Calculated properties

We ran WC on simple cubic Bi and found that its D(E) averaged from about 0.2 eV below to about 0.2 eV above EF is 0.567 states/eV per atom and its ⟨vF⟩ is 16.52 10⁵ m/s. When GeSi5 (P3m1) (pressure: 1 GPa) is calculated with GGA-PBE, the calculated bandgap energy is 0.55 eV. When TiCoIrAl (Pmmm) ((010) in-plane biaxial strain of +2%) is calculated with GGA-PBE, the calculated bandgap energy is 0.00 eV. Experiment gives unstrained AlAs (F-43m) an electron mass of 0.71 m_e (low temperature). We ran r²SCAN on zinc blende AlAs (F-43m) ((110) in-plane biaxial strain of -0.8%) (remark: doubtful: the result may have an error that comes from the set-up or the analysis) and found that its conduction-band effective mass is 0.32 m₀. We ran r²SCAN on Ta2Nb3N5 (C2/m) (at 8 GPa) and found that its D(E) averaged from about 0.2 eV below to about 0.2 eV above EF is 0.370 states/eV per atom. We ran MACE-MPA-0 (machine-learned potential) on cubic double perovskite Sr2CrReO6 ((001) in-plane biaxial strain of -1%) and found that its volume is 12.3 Å^3/atom. We ran r2SCAN+D3(BJ) on rock salt LaAs ((001) in-plane biaxial strain of +4.5%) (remark: doubtful: the gap is so narrow that the bands may be crossed or inverted) and found that its calculated minimum direct band gap is 0.439 eV. In the lab, unstrained Al2Au (Fm-3m) shows a band gap of 0 eV (a metal, no gap). When Al2Au (I4/mcm) ((110) in-plane biaxial strain of +2.25%) is calculated with GGA-PBE, the calculated bandgap energy is 0.00 eV.